{"formula": "the reaction SiBr2CH3* → SiBrCH3* + Br* on Si-terminated tetragonal MoSi2(112)", "xc": "harmonic transition-state theory on optB88-vdW//rev-vdW-DF2", "remark": "the same calculation in rev-vdW-DF2 missed its lab check on barriers", "log10 of the forward rate coefficient in s⁻¹ at 200 °C": 6.9, "log10 of the forward rate coefficient in s⁻¹ at 300 °C": 7.9, "log10 of the forward rate coefficient in s⁻¹ at 400 °C": 8.5, "log10 of the reverse reaction rate per site in s⁻¹ at unit coverages and 300 °C": 5.3}
{"formula": "amorphous Ga₂O₃ (a-Ga₂O₃)", "case": "O atom (neighbours Ga at 1.84 Å (which has 4 O), Ga at 1.90 Å (5 O), Ga at 1.91 Å (3 O); 3.06 Å from the defect) at an O vacancy (charge 0; the missing O was bonded to 3 Ga; nearest metals Ga at 1.5 Å, Ga at 1.7 Å, Ga at 2.2 Å, Ga at 3.3 Å and Ga at 3.5 Å)", "xc": "r2SCAN", "remark": "such values missed their lab check; a learned potential made the glass", "nuclear quadrupole coupling constant C_Q of ¹⁷O [MHz]": 5.60, "quadrupolar asymmetry": 0.20}